First-principles data

We ran DFT (LDA) on portlandite CaH2O2 (under biaxial strain of +4.5% in the (0001) plane, other dimensions fixed) and found that its relative permittivity εr (electronic contribution, averaged over directions) is 2.728, its direction-averaged n(0) is 1.652 and its refractive index difference ne − no is -0.095. In the lab, unstrained CaH2O2 (P-3m1) shows a refractive index of 1.574 (at 589 nm). In the lab, unstrained CaH2O2 (portlandite, P-3m1) shows a size of the birefringence of 0.029 (optically negative). When vanadium dioxide (I4/m) (at 15 gigapascals) is calculated with DFT (LDA), the magnetization M is 0.33 μ_B/atom. When As5EuNi9 (P63/mmc) is calculated with PBE+U, the cell volume per atom is 14.7 Å³/atom. We ran DFT-PBE on a sheet of GaSe (-0.5% uniaxial strain along a shortest lattice vector) and found that its average distance from each atom to its closest neighbor is 2.481 Å, its z_max − z_min of the atomic positions is 4.827 Å, its minimum distance from Ga to its nearest neighbors is 2.469 Å, its first-shell Ga bond distance (max.) is 2.497 Å and its resulting in-plane strain in the transverse direction is 0.114 %. We ran DFT (LDA) on HfO8Sn2Ti (I-42m) and found that its directional harmonic mean hole mass ⟨1/mh*⟩⁻¹ is 4.739 m₀. When defect chalcopyrite zinc gallium selenide (under biaxial strain of +1% in the (001) plane) is calculated with DFT-PBEsol, the cell volume per atom is 23.8 Å³/atom. When InGaAl8As10 (Cm) (-1% biaxial strain in the (100) plane) is calculated with DFT-PBE, the first-shell As bond distance (max.) is 2.639 Å and the strain along the (100) plane normal is 0.607 %. We ran DFT-PBEsol on lithium chloride (P63mc) and found that its computed VBM–CBM gap is 5.85 eV. In the lab, LiCl (Fm-3m) shows a band gap of 9.33 eV. When KNaSbNbO6 (Pmmm) is calculated with DFT-PBE, the density ρ is 4.868 g/cc, the average distance from each atom to its closest neighbor is 2.157 Å, the a-axis length is 4.000 Å, the cell length b is 5.631 Å, the c-axis lattice parameter is 5.645 Å and the average distance from the Sb site to its 6 nearest neighbors is 1.999 Å. We ran DFT-HSE06 on Nb2O10TaV (Pm) and found that its computed minimum direct energy gap is 3.266 eV. When Ti4MoN5 (R-3m) (-1.5% uniaxial strain along [0001]) is calculated with DFT-PBEsol, the computed VBM–CBM gap is 0.00 eV. When anatase titanium dioxide (I41/amd) (under biaxial strain of +2.4% in the (001) plane, other dimensions fixed) is calculated with PET-OMAD-S (machine-learned potential), the strain energy Es is 18.62 meV/atom and the half-trace of the in-plane stress tensor (compression negative) is 10.23 GPa. When MoO6W (P4/mmm) (at 6 gigapascals) is calculated with DFT-r2SCAN, the (V − V0)/V0 is -2.314 %. When In2AlGaS6 (R3) is calculated with DFT-PBE, the computed minimum direct energy gap is 1.169 eV. When InBPAs (R3m) is calculated with PBE+D3(BJ), the Hill-averaged shear modulus GH is 45.75 GPa, the VRH Young's modulus is 115.2 GPa, the elastic stiffness c11 is 129.5 GPa, the elastic stiffness c12 is 44.05 GPa and the elastic stiffness c13 is 43.47 GPa. When CdZnW2O8 (P2) is calculated with PBE0@PBE, the computed VBM–CBM gap is 5.40 eV.